Simulation summary

Compound  Symmetry  Case  Functional  Remark  Result
orthorhombic Ga1 Rh3(100) surface  Pmmn  film thickness 8.7 Å  SOGGA  doubtful: it includes the strain energy of another functional's geometry  surface energy γ 2.0 J/m2
Ta4Ga2N  Pbam  (100) surface, 7.2 Å film  HSE12s  doubtful: it includes the strain energy of another functional's geometry  surface energy γ 2.6 J/m2
cubic Ag1 In2  Fm-3m  neutral antisite In on the Ag sublattice, 24 atoms per supercell  r²SCAN  -  mean outward displacement of first-shell atoms from the defect site 0.118 angstrom; maximum host-atom displacement Δr_max 0.118 angstrom
monoclinic Ag4 Cu1  C2/m  -  LDA  doubtful: it includes the strain energy of another functional's geometry  formation energy from the elements 0.1 eV per atom
hexagonal Co3 Pd2  P-6m2  -  GGA-PBEsol  -  C13 138.9 GPa; C33 374.3 GPa; C44 62.38 GPa; largest local spin magnetic moment μ_spin 2.025 Bohr magnetons; Poisson's ratio (Hill) 0.332
delafossite copper indium oxide  -  substitutional Nb impurity at the In site, 14.3% Nb substitution  AM05  doubtful: the moment doesn't fit the electron count, so bands are partly filled on this k-mesh  cell spin magnetic moment 0.889 Bohr magnetons; largest local spin magnetic moment μ_spin 0.656 Bohr magnetons
orthorhombic Mo1 Ni1 Ru2(100) surface  Imm2  film thickness 4.1 Å  r²SCAN+rVV10  -  vacuum work function 4.4 eV
cubic Al1 Mg1 Ni1 Ru1(110) surface  F-43m  film thickness 12.6 Å  HSE06  doubtful: it includes the strain energy of another functional's geometry  surface energy γ 2.0 J/m2
Li6FeCl8 Suzuki phase  -  substitutional Br impurity at the Cl site (6-fold site), 6.25% Br substitution  r²SCAN  -  unit-cell parameter a 10.25 angstrom; average bond length at the dopant site (6 nearest neighbors) 2.626 angstrom; ΔV/V (per-atom volumes) 1.544 %
tetragonal Al2 Mo1 Rh3(110) surface  P4/mmm  film thickness 6.1 Å  GGA-PBEsol  -  surface energy γ 2.5 J/m2
triclinic Ag1 O3 P1 S1 Zn1  P1  -  GGA-PBEsol  -  electron effective mass m* 0.34 m0
monoclinic Mg2 O4 Zr1  C2/m  neutral vacant O site (next to 2 Mg and 2 Zr), 42-atom simulation cell, with respect to the elemental phases  optB88-vdW  doubtful: it includes the strain energy of another functional's geometry  defect formation enthalpy ΔHf 6.8 eV
monoclinic Cd2 Hg1 S4 Zn1  Pm  substitutional Cu impurity at the Hg site, 1 out of 4  GGA-PBEsol  -  substitution energy 0.5 eV
Zr4Zn3Al  P4/mmm  (110) surface, 6.5 Å film  optPBE-vdW  -  calculated E_gap 0.0 eV
cubic Ag4 Ge1 Sb3  Pm-3m  -  vdW-DF-C09  -  calculated E_gap 0.0 eV
monoclinic Cd4 Hg1 Mg1 S6  Cm  neutral antisite Hg on the Cd sublattice (site 1 of 4), 36-atom simulation cell, with respect to the elemental phases  LDA  doubtful: it includes the strain energy of another functional's geometry  defect formation enthalpy ΔHf 0.8 eV